Computed values

GGA-PBEsol gives CaAuAgIn [F-43m, #216] (remark: without LO-TO splitting) a maximum zone-center phonon frequency (no LO-TO splitting) of 205 cm⁻¹.

MACE-MPA-0 (machine-learned potential) predicts that NbVN2 [Imm2, #44] (remark: without LO-TO splitting) has a maximum zone-center phonon frequency (no LO-TO splitting) of 530 cm⁻¹.